Calculated properties

## Cu (Fm-3m), Ni-P pair (Ni on Cu's site and P on Cu's site), 108-site supercell
RPBE on rescaled r2SCAN geometries results
remark: not checked against measurements; may not be converged with the k-mesh; only an order of magnitude, with no vibrational entropy
common logarithm of the equilibrium pair formation constant at 100 °C (pairs over the product of unbound solutes, each normalised per host atom, at infinite dilution): 2.9
common logarithm of the equilibrium pair formation constant at 400 °C (pairs over the product of unbound solutes, each normalised per host atom, at infinite dilution): 2.2

## Rh (Fm-3m), Cl-O pair (Cl on Rh's site and interstitial O), 108-site supercell
RPBE on rescaled r2SCAN geometries results
remark: not checked against measurements; the interaction reaches far, so further shells and periodic images may matter; only an order of magnitude, with no vibrational entropy
common logarithm of the equilibrium pair formation constant at 100 °C (pairs over the product of unbound solutes, each normalised per host atom, at infinite dilution): 12.8
common logarithm of the equilibrium pair formation constant at 400 °C (pairs over the product of unbound solutes, each normalised per host atom, at infinite dilution): 6.7